First-principles data

formula & symmetry & functional & longitudinal wave velocity of the polycrystalline aggregate [km s⁻¹] & polycrystalline shear wave velocity [km s⁻¹] & Debye temperature from elastic constants [K] \\
\hline
cubic TiMo & Pm-3m, cubic & PET-OMAD-S (machine-learned potential) & 4.855 & 1.497 & 204.6 \\